[DFT (r2SCAN)] ordered SrZr0.5Hf0.5O3 in #225, same cell size and shape as Sr2ZrTiO6: average nearest-neighbor distance = 2.175 Å, mean distance between the hafnium site and the 6 closest atoms = 2.006 Å
[HSE06+D3] CdI2-type SiS2 in #164, shear strain of +4.5% between the [0001] and [11-20] directions: average nearest-neighbor distance = 2.286 Å, minimum distance from S to its nearest neighbors = 2.286 Å, maximum distance from S to its first-shell neighbors = 2.290 Å